Relaxed structures from a DFT study of these cases:
- interstitial O in Ti2CN (I41/amd); O takes a site of N and pushes that atom out
- a neutral C vacancy in Ti2CN (I41/amd); reconstructed, with one N atom moved from its own site to a site of C
- O trapped at a vacancy of C in Ti2CN (I41/amd)
- a neutral N vacancy in Ti2CN (I41/amd)
- O trapped at a vacancy of N in Ti2CN (I41/amd)
- a neutral Ti vacancy in Ti2CN (I41/amd)
- O trapped at a vacancy of Ti in Ti2CN (I41/amd)
- O migration by the interstitial mechanism in Ti2CN (I41/amd); at rest O takes a site of N and pushes that atom out

They can include metastable forms, forms that only their symmetry keeps from distorting, and reference structures, such as a clean host or a free molecule. Many lattices were held, and may come from another functional. Learned potentials proposed many of the starting structures, and made any amorphous part.

A supercell (32 C, 32 N, 1 O and 64 Ti atoms), relaxed in r2SCAN:
129
Lattice="-8.5547 -8.5547 0 8.5547 -8.5547 0 0 8.5547 8.5935" pbc="T T T"
Ti 0.006 -14.963 0.029
N -6.409 -10.688 0.004
Ti -4.269 -10.689 0.027
Ti 0.004 -10.693 0.021
N 2.127 -10.694 0.009
Ti 4.243 -10.687 0.048
C -4.272 -8.554 0.001
C -0.002 -8.566 0.008
C 4.269 -8.55 0.004
C -8.55 -8.544 0.007
N -6.413 -6.412 0
Ti -4.282 -6.422 0.035
N -2.138 -6.421 0.004
N 2.143 -6.424 0.007
Ti 4.27 -6.416 0.034
C -4.282 -4.279 0.006
Ti -2.155 -4.307 0.039
Ti 0.01 -6.436 0.052
Ti 0.015 -2.129 0.054
Ti 0.018 -12.851 2.115
C -4.289 -10.69 2.134
N -2.138 -8.551 2.145
Ti 0 -8.556 2.136
Ti 4.266 -8.554 2.126
Ti -4.283 -8.547 2.118
C -8.551 -6.428 2.135
C -4.275 -6.418 2.148
C 4.273 -6.419 2.146
N -6.408 -4.283 2.14
Ti -4.284 -4.283 2.129
Ti 0.007 -4.285 2.134
N 2.137 -4.28 2.149
Ti 4.255 -4.281 2.11
N 6.403 -4.289 2.135
C 0 -2.138 2.141
N -2.143 -0.002 2.149
Ti 0.005 0.002 2.126
N 2.14 -0.002 2.15
Ti -2.152 -10.679 2.164
C -0.008 -10.706 2.18
Ti 2.139 -10.694 2.179
C 4.271 -10.693 2.152
N 2.133 -8.561 2.155
Ti -6.404 -6.428 2.161
Ti -2.139 -6.425 2.175
C 0.001 -6.422 2.157
Ti 2.136 -6.428 2.175
Ti 6.412 -6.436 2.156
N -2.139 -4.276 2.153
Ti -2.146 -2.13 2.163
Ti 2.136 -2.131 2.172
C -2.226 -10.606 4.207
N -8.443 -4.362 4.178
Ti 6.346 -4.313 4.222
Ti 4.267 -2.118 4.247
Ti 0.014 2.139 4.24
Ti -0.046 -10.772 4.276
C 2.119 -10.699 4.309
Ti -2.13 -8.556 4.321
N -0.003 -8.576 4.317
Ti 2.122 -8.564 4.327
N 4.275 -8.56 4.289
N -4.292 -8.542 4.288
C -6.402 -6.429 4.288
Ti -4.272 -6.422 4.26
C -2.136 -6.41 4.296
Ti 0.003 -6.404 4.267
C 2.136 -6.419 4.296
Ti 4.266 -6.436 4.255
C 6.414 -6.426 4.284
Ti -6.4 -4.287 4.307
N -4.266 -4.276 4.291
Ti -2.14 -4.274 4.308
N -0.001 -4.276 4.293
Ti 2.143 -4.279 4.313
N 4.262 -4.282 4.281
Ti -4.27 -2.131 4.26
C -2.138 -2.14 4.294
Ti -0.009 -2.143 4.271
C 2.125 -2.138 4.293
Ti -2.136 0 4.308
N 0.001 -0.011 4.292
Ti 2.132 -0.001 4.312
N 7.186 -3.495 5.78
N -4.271 -6.409 6.445
Ti -2.149 -6.399 6.422
N 0.005 -6.407 6.449
Ti 2.153 -6.412 6.42
C -2.133 -4.271 6.442
C 2.127 -4.271 6.441
Ti -6.335 -2.117 6.426
N -4.268 -2.136 6.441
Ti -2.143 -2.134 6.415
N -0.001 -2.139 6.448
Ti 2.131 -2.137 6.418
N 4.235 -2.122 6.449
C -6.399 0.015 6.447
C -2.135 -0.009 6.44
C 2.133 -0.003 6.448
N -4.278 2.135 6.442
Ti -2.17 2.091 6.42
Ti 2.182 2.115 6.413
C -2.142 -8.527 6.456
Ti 0.028 -8.477 6.487
C -6.392 -4.281 6.454
Ti -4.26 -4.29 6.467
Ti 0.004 -4.281 6.462
Ti 4.229 -4.313 6.48
O -8.358 -1.95 6.547
Ti 6.213 -2.014 6.487
Ti -4.271 0.018 6.468
Ti 0 0.004 6.468
Ti 4.244 0.052 6.468
N 0.016 2.109 6.457
Ti 0.112 4.097 6.52
C -2.197 4.231 6.485
N -2.14 -6.408 8.592
C -4.274 -4.276 8.59
Ti -2.139 -4.283 8.563
C 0 -4.273 8.585
Ti 2.135 -4.285 8.575
N -2.137 -2.138 8.589
N 6.415 -2.129 8.576
Ti -6.405 0.011 8.576
Ti -2.138 0.002 8.574
Ti 2.134 0.004 8.577
Ti 6.419 0.024 8.58
C 0.008 4.273 8.591
Ti 2.154 4.279 8.581

A supercell (32 C, 32 N, 1 O and 64 Ti atoms), relaxed in r2SCAN:
129
Lattice="-8.5547 -8.5547 0 8.5547 -8.5547 0 0 8.5547 8.5935" pbc="T T T"
Ti 0.006 -14.977 0.012
N -6.406 -10.686 0.01
Ti -4.278 -10.686 0.02
Ti 0.005 -10.682 0.013
N 2.135 -10.691 0
Ti 4.266 -10.683 0.031
N 6.408 -10.681 0.009
C -4.277 -8.557 0
C 0 -8.558 0.001
Ti -4.285 -6.427 0.03
N -2.142 -6.426 0.008
Ti 0.006 -6.433 0.047
N 2.143 -6.421 0.007
Ti 4.27 -6.422 0.022
C -4.285 -4.279 0.008
Ti -2.166 -4.297 0.048
C 0.011 -4.283 0.042
Ti 2.168 -4.276 0.009
Ti 0.01 -2.123 0.027
C 0.002 0.006 0.007
N -2.144 -12.84 2.12
Ti 0.034 -12.841 2.065
C -4.29 -10.687 2.134
C 4.274 -10.691 2.15
Ti 0 -8.558 2.122
N 2.135 -8.558 2.15
Ti 4.267 -8.555 2.117
N 6.41 -8.558 2.148
Ti -4.284 -8.55 2.113
N -2.139 -8.55 2.141
C -8.552 -6.422 2.138
C -4.275 -6.418 2.148
C 4.266 -6.423 2.139
Ti 6.415 -6.443 2.149
N -6.403 -4.279 2.134
Ti -4.278 -4.28 2.123
Ti 0 -4.278 2.145
Ti 4.226 -4.277 2.087
Ti 0.007 -0.001 2.119
N 2.14 -0.002 2.148
Ti -2.142 -10.674 2.16
C 0 -10.701 2.158
Ti 2.137 -10.689 2.175
Ti -6.405 -6.428 2.163
Ti -2.142 -6.43 2.177
C -0.003 -6.419 2.157
Ti 2.132 -6.435 2.174
N -2.134 -4.273 2.164
N 2.131 -4.279 2.151
Ti -2.142 -2.121 2.172
C -0.001 -2.137 2.156
Ti 2.132 -2.121 2.175
O -8.35 -4.343 4.114
Ti 6.202 -4.327 4.128
C -2.202 -10.623 4.208
Ti 0.012 2.096 4.247
Ti -0.016 -10.661 4.285
Ti -2.15 -8.557 4.321
N -0.006 -8.586 4.301
Ti 2.141 -8.561 4.322
N 4.272 -8.562 4.292
N -4.284 -8.548 4.294
Ti 4.25 -6.461 4.263
C -6.406 -6.419 4.291
Ti -4.265 -6.436 4.27
C -2.135 -6.414 4.297
Ti -0.001 -6.424 4.275
C 2.129 -6.421 4.299
C 6.416 -6.405 4.286
Ti -6.33 -4.285 4.301
N -4.266 -4.275 4.295
Ti -2.139 -4.269 4.316
N -0.003 -4.276 4.298
Ti 2.132 -4.277 4.321
N 4.232 -4.284 4.282
C -6.426 -2.147 4.297
Ti -4.27 -2.116 4.27
C -2.138 -2.138 4.296
Ti -0.006 -2.124 4.279
C 2.128 -2.135 4.297
Ti 4.267 -2.098 4.261
Ti -2.147 0 4.308
N 0.001 0.013 4.291
Ti 2.143 0.001 4.318
N 7.137 -3.735 5.653
N -4.27 -6.416 6.446
Ti -2.14 -6.406 6.423
N 0.001 -6.41 6.445
Ti 2.133 -6.425 6.422
C -6.387 -4.283 6.447
C -2.132 -4.276 6.44
C 2.123 -4.274 6.443
Ti -6.408 -2.132 6.426
N -4.267 -2.138 6.446
Ti -2.14 -2.129 6.421
N 0.001 -2.134 6.446
Ti 2.135 -2.128 6.421
C -6.41 0.004 6.447
C -2.14 -0.002 6.443
C 2.138 0.003 6.447
N -4.289 2.127 6.446
Ti -2.166 2.081 6.426
Ti 2.159 2.133 6.411
N 0.006 2.161 6.444
Ti 0.011 -8.552 6.486
C -2.143 -8.541 6.453
Ti -4.256 -4.278 6.472
Ti 0 -4.273 6.461
Ti 4.214 -4.295 6.5
N -8.463 -2.057 6.516
N 4.268 -2.134 6.45
Ti 6.377 -2.095 6.457
Ti -4.282 -0.003 6.476
Ti 0.005 0.004 6.472
Ti 4.269 0.015 6.475
C -2.225 4.235 6.564
Ti 0.115 4.229 6.612
N -2.139 -6.415 8.585
N 2.138 -6.418 8.59
C -4.275 -4.277 8.586
Ti -2.14 -4.279 8.562
C 0.001 -4.275 8.582
Ti 2.138 -4.28 8.571
N -2.138 -2.138 8.584
Ti -6.41 0.005 8.575
Ti -2.14 0.003 8.57
Ti 2.137 0.005 8.569
C 4.275 0 8.593
Ti 6.415 0.014 8.58

A supercell (32 C, 32 N, 1 O and 64 Ti atoms), relaxed in r2SCAN:
129
Lattice="-8.5547 -8.5547 0 8.5547 -8.5547 0 0 8.5547 8.5935" pbc="T T T"
C 0 -17.083 0.002
Ti 0.001 -14.953 0.026
N -6.422 -10.67 0.013
Ti -4.288 -10.691 0.03
Ti 0.001 -10.697 0.012
Ti 4.288 -10.691 0.03
C -4.28 -8.554 0.002
C 0 -8.58 0.008
C 4.282 -8.554 0.002
N -6.408 -6.407 0.001
Ti -4.266 -6.414 0.028
N -2.136 -6.429 0.003
N 2.135 -6.428 0.003
Ti 4.266 -6.414 0.027
N 6.409 -6.407 0.001
C -4.247 -4.277 0.002
C 4.249 -4.277 0.002
N -2.127 -2.119 0.01
Ti -0.001 -6.508 0.086
Ti 0.001 -2.023 0.2
C -0.003 -4.425 0.323
C 0.001 -14.968 2.135
N -2.149 -12.829 2.135
Ti 0.001 -12.832 2.11
N 2.149 -12.829 2.135
C 0 -10.696 2.13
Ti -4.281 -8.556 2.121
N -2.145 -8.56 2.149
Ti 0 -8.562 2.132
N 2.146 -8.56 2.149
Ti 4.282 -8.556 2.12
C -4.273 -6.416 2.146
C 4.273 -6.416 2.145
Ti -4.259 -4.276 2.119
Ti 4.26 -4.276 2.119
C -4.271 -2.14 2.147
C 4.272 -2.139 2.148
Ti -2.153 -10.692 2.157
Ti 2.154 -10.692 2.157
Ti -6.402 -6.419 2.163
Ti -2.15 -6.424 2.187
C 0 -6.446 2.186
Ti 2.151 -6.424 2.187
Ti 6.403 -6.419 2.163
N -2.152 -4.282 2.186
N 2.152 -4.282 2.186
Ti -2.146 -2.137 2.203
C 0 -2.127 2.222
Ti 2.147 -2.137 2.203
N -2.143 0.004 2.159
Ti 0.001 0.039 2.169
N 2.144 0.004 2.159
Ti 0 -4.327 2.279
N 0 -12.825 4.221
Ti 0 -10.65 4.205
Ti 0 2.078 4.218
C -2.14 -10.69 4.285
C 2.141 -10.69 4.285
Ti -2.154 -8.55 4.317
Ti 2.155 -8.55 4.317
N 0 -8.549 4.284
C -6.408 -6.426 4.282
Ti -4.276 -6.425 4.267
C -2.142 -6.418 4.307
Ti 0 -6.436 4.293
C 2.143 -6.418 4.307
Ti 4.277 -6.425 4.266
C 6.409 -6.426 4.281
Ti -6.381 -4.281 4.287
N -4.273 -4.28 4.294
Ti -2.162 -4.284 4.343
Ti 2.162 -4.284 4.343
N 4.274 -4.28 4.294
Ti 6.382 -4.281 4.287
Ti -4.274 -2.133 4.269
C -2.141 -2.14 4.314
Ti 0 -2.128 4.319
C 2.142 -2.14 4.314
Ti 4.275 -2.133 4.269
N -4.276 0 4.296
Ti -2.159 0.001 4.325
N 0 -0.009 4.301
Ti 2.16 0.001 4.325
N 4.277 0 4.296
N 0 -4.269 4.354
Ti -0.001 4.048 6.185
O -0.001 -10.524 6.265
C -2.135 -8.553 6.443
C 2.136 -8.553 6.444
Ti -2.161 -6.413 6.43
Ti 2.162 -6.414 6.43
C -6.404 -4.291 6.388
C 6.409 -4.29 6.392
Ti -6.375 -2.127 6.392
N -4.302 -2.14 6.446
Ti -2.156 -2.138 6.433
Ti 2.158 -2.138 6.434
N 4.302 -2.14 6.445
Ti 6.377 -2.128 6.392
C -2.143 -0.008 6.449
C 2.144 -0.008 6.448
N -4.275 2.136 6.447
Ti -2.169 2.125 6.414
N 0 2.102 6.437
Ti 2.169 2.125 6.414
N 4.276 2.136 6.448
Ti 0.001 -8.479 6.451
N 0.001 -6.41 6.455
Ti -4.282 -4.289 6.469
C -2.147 -4.274 6.453
Ti 0.001 -4.281 6.477
C 2.148 -4.274 6.454
Ti 4.283 -4.289 6.468
N 0 -2.143 6.457
Ti -4.278 0.008 6.474
Ti 0.001 -0.001 6.47
Ti 4.279 0.008 6.474
N 0.021 4.895 7.848
Ti -2.109 4.288 8.54
Ti 2.105 4.29 8.54
Ti -2.142 -4.281 8.574
C 0 -4.274 8.59
Ti 2.144 -4.282 8.574
N -2.146 -2.141 8.592
N 2.147 -2.141 8.592
Ti -6.417 0.007 8.568
Ti -2.15 -0.005 8.571
Ti 2.151 -0.005 8.571
Ti 6.418 0.007 8.567

A supercell (32 C, 32 N, 1 O and 64 Ti atoms), relaxed in r2SCAN:
129
Lattice="-8.5547 -8.5547 0 8.5547 -8.5547 0 0 8.5547 8.5935" pbc="T T T"
Ti -0.013 -14.987 0.003
Ti -0.022 -10.679 0.003
Ti 4.298 -10.681 0.002
Ti -4.267 -6.428 0.002
N -2.113 -6.409 0
N 6.395 -6.415 0
Ti -4.248 -10.678 0.054
O 2.127 -6.463 0.099
Ti -0.054 -6.43 0.064
Ti 4.33 -6.419 0.057
N -0.028 -4.277 0.087
C 4.29 -4.272 0.075
Ti -0.026 -2.118 0.061
N 2.136 -2.111 0.066
Ti 2.159 -4.106 0.322
N 2.138 -12.833 1.994
C -0.005 -14.974 2.122
N -2.133 -12.83 2.148
Ti -0.037 -12.831 2.07
C -0.005 -10.69 2.127
Ti 2.139 -10.656 2.127
C 4.281 -10.689 2.126
Ti -4.258 -8.555 2.124
N -2.138 -8.555 2.15
Ti -0.008 -8.547 2.122
N 2.138 -8.542 2.143
Ti 4.285 -8.549 2.121
Ti -6.416 -6.457 2.118
C -4.273 -6.419 2.121
Ti -4.241 -4.275 2.069
N -2.137 -4.275 2.141
N -2.14 0 2.149
Ti -0.02 0 2.124
N 2.138 0.003 2.149
Ti -2.136 -10.677 2.18
Ti -2.141 -6.43 2.177
C -0.002 -6.414 2.162
C 4.277 -6.418 2.164
Ti 6.419 -6.431 2.178
Ti -0.041 -4.283 2.172
Ti 4.317 -4.28 2.171
Ti -2.14 -2.123 2.178
C -0.008 -2.134 2.17
Ti 2.137 -2.082 2.243
C 4.287 -2.127 2.174
Ti 2.137 -6.446 2.256
N 2.13 -4.289 2.291
Ti -6.418 -4.271 3.988
N -0.023 -12.831 4.233
Ti -0.001 -10.692 4.238
C 2.138 -10.668 4.222
C -6.416 -6.44 4.219
Ti -4.267 -6.412 4.231
N -4.251 -4.277 4.216
Ti -4.274 -2.14 4.238
Ti -0.01 2.139 4.231
C -2.132 -10.693 4.298
N -4.273 -8.551 4.294
Ti -2.138 -8.556 4.327
N -0.001 -8.564 4.302
Ti 2.138 -8.576 4.33
C -2.144 -6.416 4.298
Ti -0.015 -6.427 4.294
C 2.139 -6.429 4.315
Ti 4.291 -6.426 4.295
Ti -2.164 -4.276 4.322
N -0.014 -4.276 4.304
Ti 2.139 -4.271 4.346
N 4.289 -4.277 4.314
Ti 6.44 -4.276 4.321
C -2.146 -2.138 4.298
Ti -0.014 -2.129 4.292
C 2.139 -2.13 4.321
Ti 4.29 -2.13 4.293
N -4.277 -0.008 4.301
Ti -2.139 -0.001 4.327
N -0.004 0.003 4.294
Ti 2.138 -0.003 4.306
C -2.134 2.138 4.298
C -6.405 -4.269 5.826
Ti 2.137 2.117 6.3
Ti -2.144 -6.419 6.414
N -0.005 -6.421 6.446
Ti 2.137 -6.421 6.427
C -2.155 -4.278 6.444
C 2.137 -4.282 6.444
Ti -6.417 -2.154 6.404
N -4.295 -2.16 6.447
Ti -2.146 -2.136 6.413
N -0.007 -2.137 6.443
Ti 2.137 -2.135 6.417
N 4.284 -2.136 6.442
Ti 6.427 -2.137 6.415
C -6.417 -0.02 6.444
C -2.139 -0.001 6.444
C 2.138 0.019 6.446
C 6.417 0 6.444
N -4.273 2.133 6.445
Ti -2.13 2.137 6.416
N 0.024 2.157 6.449
N 4.251 2.154 6.445
C -2.116 4.277 6.45
Ti -0.001 -8.566 6.469
Ti -4.275 -4.286 6.512
Ti -0.005 -4.279 6.461
Ti 4.283 -4.278 6.46
Ti -4.276 -0.011 6.467
Ti 0.003 0.019 6.472
Ti 4.273 0.017 6.471
Ti -0.006 4.265 6.502
N 0.018 6.387 6.453
C 2.129 4.195 7.093
Ti 2.143 -4.264 8.54
N 2.139 -6.427 8.572
Ti -2.151 -4.263 8.567
C -0.012 -4.277 8.57
C 4.293 -4.278 8.569
N -2.141 -2.135 8.59
N 2.138 -2.122 8.571
Ti 2.141 -0.053 8.567
Ti -6.414 -0.027 8.57
C -4.276 0 8.59
Ti -2.142 -0.012 8.561
C 0.005 0.017 8.591
C 4.271 0.012 8.59
Ti 6.415 -0.011 8.561
Ti -2.146 4.294 8.559
N -2.13 6.413 8.59
C -0.001 8.547 8.591

A supercell (32 C, 32 N, 1 O and 64 Ti atoms), relaxed in r2SCAN:
129
Lattice="-8.5547 -8.5547 0 8.5547 -8.5547 0 0 8.5547 8.5935" pbc="T T T"
Ti 0.025 -14.969 0.024
N -6.406 -10.692 0.003
Ti -4.296 -10.688 0.007
Ti 0.026 -10.69 0.004
N 2.137 -10.688 0.006
Ti 4.244 -10.686 0.031
C -8.542 -8.551 0.008
C -4.275 -8.557 0.001
C 4.276 -8.543 0.015
Ti 6.42 -8.493 0.022
N -6.41 -6.418 0
Ti -4.292 -6.422 0.03
N -2.133 -6.423 0.002
Ti 0.025 -6.422 0.026
Ti 4.264 -6.414 0.02
C -4.28 -4.282 0.016
Ti -2.117 -4.333 0.049
C 0.018 -4.281 0.017
N -2.122 -2.123 0.046
Ti 0.049 -2.138 0.051
N -2.13 -12.821 2.12
Ti 0.033 -12.833 2.119
Ti -2.125 -10.652 2.057
C 0.008 -10.685 2.129
Ti -4.272 -8.559 2.131
N 2.143 -8.557 2.148
Ti 4.266 -8.556 2.129
N -2.133 -8.548 2.136
Ti 0.011 -8.547 2.12
Ti 6.421 -6.465 2.131
C -8.542 -6.429 2.137
C 0.004 -6.415 2.148
C 4.277 -6.428 2.135
N -6.401 -4.28 2.14
Ti -4.288 -4.282 2.132
Ti 0.021 -4.287 2.134
N 2.136 -4.281 2.139
Ti 4.263 -4.283 2.11
Ti 0.026 0.002 2.131
C -4.259 -10.697 2.16
Ti 2.149 -10.685 2.166
N -6.405 -8.559 2.151
Ti -6.406 -6.428 2.174
C -4.272 -6.419 2.151
Ti -2.131 -6.418 2.165
Ti 2.135 -6.427 2.165
N -2.136 -4.27 2.165
C -4.273 -2.138 2.159
Ti -2.132 -2.135 2.173
C 0.013 -2.14 2.159
Ti 2.148 -2.139 2.166
N -2.13 -0.008 2.156
O -2.065 -10.511 4.057
Ti 6.488 -4.426 4.131
Ti 0.046 -10.699 4.248
N 4.184 -4.333 4.188
C -0.006 -12.826 4.283
C 2.132 -10.688 4.294
Ti 2.144 -8.55 4.32
Ti -2.13 -8.472 4.323
N -0.006 -8.547 4.292
C -6.399 -6.428 4.295
Ti -4.278 -6.404 4.271
C -2.136 -6.412 4.298
Ti 0.01 -6.406 4.27
C 2.135 -6.426 4.293
Ti 4.258 -6.412 4.252
Ti -6.404 -4.285 4.307
N -4.261 -4.276 4.293
Ti -2.137 -4.279 4.319
N -0.002 -4.272 4.295
Ti 2.128 -4.298 4.308
Ti 4.251 -2.199 4.288
Ti -4.28 -2.143 4.279
C -2.133 -2.14 4.3
Ti 0.011 -2.141 4.274
C 2.181 -2.146 4.303
N -4.276 -0.009 4.294
Ti -2.137 -0.004 4.318
N 0.012 -0.021 4.296
Ti 2.152 0 4.325
N 4.305 -0.024 4.3
C -2.134 2.11 4.285
Ti 0.029 2.115 4.269
N 5.869 -3.513 5.672
C -2.128 -8.539 6.445
N -4.274 -6.406 6.449
Ti -2.133 -6.398 6.439
N 0.003 -6.41 6.449
Ti 2.131 -6.421 6.415
C -6.404 -4.277 6.45
C -2.135 -4.269 6.439
Ti -6.405 -2.134 6.425
N -4.276 -2.137 6.446
Ti -2.138 -2.138 6.43
N -0.002 -2.141 6.443
Ti 2.141 -2.133 6.439
N 8.527 -2.129 6.449
C -6.414 -0.002 6.446
C -2.136 -0.012 6.438
C 2.14 0.004 6.445
N -4.279 2.136 6.449
Ti -2.123 2.087 6.439
Ti 2.152 2.135 6.418
Ti 0.01 -8.536 6.465
Ti -4.28 -4.281 6.463
Ti -0.004 -4.284 6.468
C 2.133 -4.285 6.45
Ti 4.247 -4.307 6.5
N 4.192 -2.045 6.528
Ti -4.281 0.006 6.465
Ti 0.011 0.005 6.465
Ti 4.274 0.003 6.476
N 0.015 2.123 6.45
Ti 0.063 4.248 6.467
C -2.095 4.21 6.564
Ti 6.476 -2.021 6.675
N -2.134 -6.406 8.59
C -4.274 -4.275 8.582
Ti -2.133 -4.296 8.562
C 0.008 -4.277 8.58
Ti 2.133 -4.288 8.578
N -2.134 -2.135 8.588
Ti -6.41 0.011 8.568
Ti -2.133 0.023 8.561
C 0.006 0 8.59
Ti 2.137 0.015 8.575
N 2.145 2.137 8.59
Ti 2.149 4.265 8.573

A supercell (32 C, 32 N, 1 O and 64 Ti atoms), relaxed in r2SCAN:
129
Lattice="-8.5547 -8.5547 0 8.5547 -8.5547 0 0 8.5547 8.5935" pbc="T T T"
Ti -0.029 -14.973 0.029
N -2.129 -10.683 0.008
Ti 0.007 -10.68 0.039
N 2.141 -10.693 0.015
Ti 4.275 -10.691 0.029
C 4.268 -8.552 0.005
Ti -6.412 -8.507 0.01
C -4.27 -8.54 0.015
C 0.013 -8.543 0.007
C 8.53 -8.548 0.013
Ti -4.266 -6.41 0.03
Ti 0.007 -6.431 0.036
Ti 4.272 -6.404 0.016
N -2.153 -2.143 0.012
Ti -4.239 -10.673 0.074
Ti -0.074 -2.107 0.079
N 2.114 -2.117 0.053
N 2.116 -12.862 2.086
Ti -0.058 -12.847 2.089
Ti -4.264 -8.554 2.135
Ti 0.011 -8.554 2.133
Ti 4.269 -8.562 2.138
Ti -6.423 -6.47 2.131
C -4.271 -6.435 2.127
C 0.01 -6.417 2.142
C 4.271 -6.42 2.144
C 8.533 -6.427 2.136
Ti -4.242 -4.298 2.117
N -2.118 -4.29 2.128
Ti 0.002 -4.287 2.115
N 2.134 -4.278 2.127
Ti 4.28 -4.285 2.124
N 6.403 -4.28 2.137
Ti -0.028 -0.003 2.13
Ti -2.134 -10.681 2.175
C 0.002 -10.7 2.157
Ti 2.139 -10.696 2.159
N -2.131 -8.558 2.155
N 2.144 -8.576 2.174
N 6.401 -8.56 2.155
Ti -2.121 -6.434 2.161
Ti 2.142 -6.427 2.163
Ti 6.394 -6.436 2.167
C -4.282 -2.154 2.171
Ti -2.137 -2.139 2.173
C -0.009 -2.146 2.159
Ti 2.131 -2.134 2.165
C 4.28 -2.141 2.152
N 2.133 -0.012 2.157
Ti -6.563 -4.455 4.082
Ti -4.257 -6.418 4.244
N -4.16 -4.386 4.175
Ti -0.037 2.085 4.247
Ti -0.039 -10.676 4.258
Ti -2.143 -8.556 4.32
N 0.002 -8.562 4.304
C -2.125 -6.428 4.286
Ti 0.007 -6.432 4.26
C 2.142 -6.426 4.297
Ti 4.278 -6.41 4.266
C 6.402 -6.424 4.292
Ti -2.104 -4.292 4.308
N 0.016 -4.282 4.278
Ti 2.138 -4.288 4.312
N 4.27 -4.283 4.287
Ti 6.416 -4.285 4.318
N 8.529 -4.303 4.281
Ti -4.25 -2.223 4.271
C -2.135 -2.145 4.309
Ti 0.016 -2.128 4.263
C 2.143 -2.15 4.305
Ti 4.281 -2.149 4.276
C 6.408 -2.145 4.301
N -4.28 -0.031 4.322
Ti -2.157 -0.01 4.333
N -0.004 -0.012 4.296
Ti 2.143 -0.008 4.318
N 4.28 -0.013 4.296
C 2.123 2.083 4.267
Ti 2.153 -8.559 4.354
C -6.42 -2.254 4.421
C -5.831 -3.188 5.399
C -6.427 -4.153 6.34
N -4.282 -6.386 6.429
Ti -2.139 -6.414 6.41
N -0.006 -6.399 6.446
Ti 2.131 -6.407 6.425
Ti -4.252 -4.29 6.397
C -2.137 -4.265 6.437
C 2.141 -4.267 6.435
C 6.41 -4.272 6.444
Ti -2.041 -2.115 6.433
N 0.015 -2.134 6.447
Ti 2.134 -2.128 6.429
Ti 6.405 -2.133 6.424
C 2.142 0.009 6.444
C 6.397 0.01 6.449
N -4.275 2.14 6.448
Ti -2.128 2.142 6.421
Ti 2.136 2.142 6.397
N 0.004 2.152 6.447
Ti -0.05 -8.482 6.483
C 2.131 -8.508 6.476
Ti 0.015 -4.298 6.471
Ti 4.281 -4.282 6.457
N 4.268 -2.132 6.452
N 8.499 -2.12 6.483
C -2.125 0.01 6.455
Ti 0.012 0.032 6.475
Ti 4.274 0.007 6.466
Ti -4.254 0.07 6.495
Ti -0.044 4.239 6.483
O -4.09 -2.005 6.581
Ti -6.67 -1.96 6.664
N 2.131 -6.403 8.588
C -4.286 -4.26 8.564
Ti -2.153 -4.272 8.556
C -0.009 -4.275 8.581
Ti 2.141 -4.287 8.574
C 4.285 -4.274 8.581
Ti -2.127 0.013 8.579
Ti 2.145 0.011 8.576
Ti 6.388 0.022 8.575
N 6.402 2.146 8.587
N -2.123 2.152 8.592
N 2.136 2.168 8.569
Ti -2.159 4.263 8.558
N -0.002 4.282 8.586
Ti 2.168 4.285 8.564
